1. 4-layer stack of MoSi2N4 in AbBcBbA BcCaCcB CaAbAaC BcCaCcB stacking, atomic planes listed from the bottom, A/B/C for anions and a/b/c for cations: optB86b-vdW (remark: not checked against measurements; this method probably binds layers somewhat too strongly) interlayer binding energy per interface 26.88 meV/Å^2
2. near-interface Ge dangling bond with two Si and one Ge back-bonds at SiO₂ on strain-relaxed Si₀.₅Ge₀.₅(001), 0.9 Å into the Si0.5Ge0.5 from interface 1, total charge 0, reaction: Ge• + NH3 → Ge-NH2 + H: DFT-HSE06 (remark: one path at one site in one model; the bonds that change differ from those named; the released atom ends up bonded, not free; not checked against measurements) transition-state energy, E_TS, with the bare neutral dangling bond and NH₃ in the gas phase as the energy zero 1.15 eV, relative energy of the final state (zero: separated neutral dangling bond and NH₃ gas molecule) 1.04 eV
3. breakdown of CNH already adsorbed on Al/Co-terminated CoAl(110) into NH* and adsorbed C: r2SCAN+rVV10//rev-vdW-DF2 (remark: not checked against measurements; the slab's lower magnetic state isn't used) ΔE of reaction with adsorbates at infinite separation -0.46 eV
4. β-Si₃N₄(0001) surface with 6.0 NH₂/nm² and 6.0 NH/nm², reaction N-ZrCl2(NH2)* + NH3 → N-ZrCl(NH2)2* + HCl (co-reactant's ligand exchange; following N-H* + ZrCl4 → N-ZrCl3* + HCl and then N-ZrCl3* + NH3 → N-ZrCl2(NH2)* + HCl; the grafted Zr is bonded to one N and three NH2 of the surface), cell area 1.50 nm²: transition-state theory on HSE06-D3(BJ)//r2SCAN+rVV10 (remark: r2SCAN+rVV10 missed its lab check on barriers; the products lie above the transition state) common logarithm of the rate coefficient in s⁻¹ for reaction from the adsorbed state at T = 300 °C 3.0, common logarithm of the rate coefficient in s⁻¹ for reaction from the adsorbed state at T = 400 °C 4.1
5. beta-Ga2O3 (C2/m), Hf on Ga's site next to Li on Ga's site, in its lowest form at each charge: DFT-HSE06 (remark: the supercell may bias an open shell's anisotropy; not checked against measurements) slope of defect formation energy vs. (001) biaxial tensile strain, charge state +1, Fermi level at VBM -190 meV/%, slope of defect formation energy vs. tensile strain, uniaxial stress along [100], charge +1, Fermi level at the valence band edge -59 meV/%
6. dissociation of adsorbed Ni(CH₃N(CH₃)CH₂CHN(CH₃)CH₃) into Ni* and CH₃N(CH₃)CH₂CHN(CH₃)CH₃* on Ni(111): RPBE//rev-vdW-DF2 (remark: this method puts whole depositions too far uphill) ΔE of reaction with adsorbates at infinite separation 1.01 eV
7. AuAl2 (Fm-3m), Sc migration by the vacancy mechanism, on Al's site, paired with a vacancy of Al: DFT-r2SCAN (remark: this method missed its lab check) E_a for diffusion at constant c_v 0.95 eV
8. aqueous cleavage of the Si-As bond of SiH2(OH)-AsH2 (a cluster model of arsenic-doped silicon) by acid hydrolysis with H3O⁺, 3 additional explicit water molecules, 1 M etchant, associative mechanism: LC-ωPBE-D3(BJ)/SMD//B3LYP-D4 (remark: this method missed its lab check; the vibrations don't confirm a saddle; probably too high, as the hydronium must stay beside the bond) ΔG(TS3, Si–As cleavage + H transfer) vs. separated reactants at 25 °C 40.6 kJ/mol